DFT results

formula & case & functional & remark & kinematic threshold energy E$_{th}$ of incident Xe ions for any lasting lattice damage [eV] & threshold electron energy for any lasting knock-on damage [keV] \\
\hline
boron nitride (BN) & N PKA, h-BN structure, bonded to 3 B, 192-atom cell, 0 K, r2SCAN+rVV10 lattice parameters, PKA direction [-0.1 -0.52 0.62 1] in four-index notation, 77° off-bond, 1.2 Å impact parameter on the B atom 3.0 Å ahead & r2SCAN molecular dynamics & not checked against measurements; from the kinematics of one head-on collision with a free atom & 68.0 & 134 \\